Computed values

We ran r2SCAN+rVV10 on CaAl2Te4 (space group I422) and found that its ratio of bulk modulus to shear modulus is 2.03, its longitudinal sound velocity vL is 3.37 km s⁻¹, its shear wave velocity is 1.84 km s⁻¹, its average sound speed v_avg is 2.05 km s⁻¹, its T_Debye is 194 K and its minimum phonon thermal conductivity is 0.39 W/m-K. When Ca5In6 (space group Immm) is calculated with r2SCAN, the average volume per atom is 28.7 Å³/atom. When Sc4Rh3Au (space group P4/mmm) is calculated with r2SCAN, the Sc 3d PDOS per atom integrated over occupied states is 1.8, the normalized first moment of the occupied Sc 3d projected density of states about EF is -2.55 eV, the Rh 4d PDOS per atom integrated over occupied states is 8.4, the normalized first moment of the occupied Rh 4d projected density of states about EF is -2.85 eV, the Au 5d PDOS per atom integrated over occupied states is 9.6 and the normalized first moment of the occupied Au 5d projected density of states about EF is -5.34 eV. When CoTe2I (space group P-1) is calculated with r2SCAN+rVV10, the L* is 75, the color coordinate a* is -1, the color parameter b* is 4 and the CIELAB chroma is 5. When Re2P (space group Pnma) is calculated with r2SCAN, the N(EF) is 0.42 per eV per atom. When Ba5Zn2(BO3)4F2 (space group C2/c) is calculated with r2SCAN, the electron mass parallel to the b-axis is 0.46 m_0, the me* (2° from [001]) is 0.62 m_0 and the effective electron mass at 2° to the a* axis is 0.86 m_0. When Sr3Mg2In (space group P-3m1) is calculated with r2SCAN, the worst-axis resistivity scaling figure of merit ρ0 × λ is 25.2 ×10⁻¹⁶ Ω m². When La2Ni4CuSi3 (space group P-4m2) is calculated with r2SCAN, the shear modulus is 45.0 GPa, the modulus of elasticity in tension is 121 GPa, the Poisson ratio is 0.34, the theoretical density is 6.82 g cm⁻³, the bulk modulus B is 128 GPa and the universal elastic anisotropy index is 1.2. We ran r2SCAN on Y2FePdC (space group P4/mmm) and found that its log-log slope of magnetic moment versus volume is 1.06 and its bulk modulus B is 106 GPa. When Lu3ScO6 (space group R-3) is calculated with r2SCAN + SOC, the valence-band spin splitting is 0.00 meV, the spin-splitting parameter α of the valence band is 0.00 eV Å, the spin splitting ΔCB is 0.00 meV and the spin-splitting coefficient αCB is 0.00 eV Å. We ran r2SCAN+U on MgCoGeO4 (space group Imma) and found that its energy separation to the next valence band of the same spin is 0.00 eV. When HgBr2 (mercuric bromide) (space group P-3m1) is calculated with HSE06, the calculated band gap Eg is 2.63 eV. Measurements on HgBr2 (Cmc21) find a band gap of 3.5 eV (end member of Hg(BrxI1-x)2).